LaEuCuO₄ (space group I4mm, tetragonal)
functional: r2SCAN
V/N: 13.6 A^3/atom

LiAgMgF₄ (space group Imma, orthorhombic)
functional: r2SCAN
V/N: 12.5 A^3/atom